compound; space group; system; method; mean atomic volume [Å³ per atom]
Al₂Ir₃Mn; No. 164; pressurized to 15 GPa; PET-OMat-S (machine-learned potential); 13